We ran r2SCAN+rVV10 on C14H11ErN2O11 (P-1) and found that its stiffness coefficient c24 is -6.9 GPa, its stiffness coefficient c25 is 2.4 GPa, its stiffness coefficient c26 is -3.5 GPa, its stiffness coefficient c34 is -5.2 GPa, its stiffness coefficient c35 is -0.8 GPa and its stiffness coefficient c36 is -3.2 GPa. When NbMnO3 (P-1, #2) is calculated with r2SCAN+U, the stiffness coefficient c11 is 270 GPa, the stiffness coefficient c12 is 141 GPa, the stiffness coefficient c13 is 96.8 GPa, the stiffness coefficient c22 is 300 GPa, the stiffness coefficient c23 is 112 GPa and the stiffness coefficient c33 is 231 GPa. We ran r²SCAN on In2BaF8 (C2/m, #12) and found that its stiffness coefficient c46 is -7.4 GPa. When Pd3YSi (P4mm, #99) is calculated with r²SCAN, the stiffness coefficient c11 is 188 GPa, the stiffness coefficient c12 is 89.0 GPa, the stiffness coefficient c13 is 121 GPa, the stiffness coefficient c33 is 211 GPa, the stiffness coefficient c44 is 51.8 GPa and the stiffness coefficient c66 is 58.8 GPa. When ordered Zr0.25Ti0.75Ir (P4/mmm, #123) is calculated with r²SCAN, the stiffness coefficient c11 is 328 GPa, the stiffness coefficient c12 is 183 GPa, the stiffness coefficient c13 is 158 GPa, the stiffness coefficient c33 is 376 GPa, the stiffness coefficient c44 is 83.5 GPa and the stiffness coefficient c66 is 121 GPa. When Al2Ca3N4 (Pnnm, #58) is calculated with r²SCAN, the stiffness coefficient c11 is 141 GPa, the stiffness coefficient c12 is 73.1 GPa, the stiffness coefficient c13 is 51.9 GPa, the stiffness coefficient c22 is 281 GPa, the stiffness coefficient c23 is 51.2 GPa and the stiffness coefficient c33 is 295 GPa. When Mg3In2Sn6 (P-1) is calculated with r²SCAN, the stiffness coefficient c11 is 58.8 GPa, the stiffness coefficient c12 is 42.9 GPa, the stiffness coefficient c13 is 36.0 GPa, the stiffness coefficient c22 is 49.9 GPa, the stiffness coefficient c23 is 36.2 GPa and the stiffness coefficient c33 is 54.3 GPa. When AlPt5Sc6 (P2/m, #10) is calculated with r²SCAN, the stiffness coefficient c46 is -0.1 GPa. When Ta5Fe (C2/m) is calculated with r²SCAN, the stiffness coefficient c46 is 1.8 GPa. When HfAlCuS4 (Imma, #74) is calculated with r²SCAN, the stiffness coefficient c11 is 159 GPa, the stiffness coefficient c12 is 44.7 GPa, the stiffness coefficient c13 is 75.7 GPa, the stiffness coefficient c22 is 171 GPa, the stiffness coefficient c23 is 66.3 GPa and the stiffness coefficient c33 is 126 GPa. We ran r2SCAN+U on Mn6Sr12O23 (P-1, #2) and found that its stiffness coefficient c45 is 0.1 GPa, its stiffness coefficient c46 is -0.4 GPa and its stiffness coefficient c56 is -6.6 GPa. We ran r²SCAN on CaTi4S8 (C2/m) and found that its stiffness coefficient c44 is 15.7 GPa, its stiffness coefficient c55 is 17.6 GPa, its stiffness coefficient c66 is 50.4 GPa, its stiffness coefficient c15 is -1.9 GPa, its stiffness coefficient c25 is 0.7 GPa and its stiffness coefficient c35 is 1.1 GPa.